Simulation summary

- HNMe2 adsorbed on bare tetragonal W2N(001), of the β-Mo2N type, coverage 0.68 per nm², intact: vdW-DF2 (remark: the surface is metastable, as it has a lower form) shortest bond from adsorbate N to surface W 2.37 Å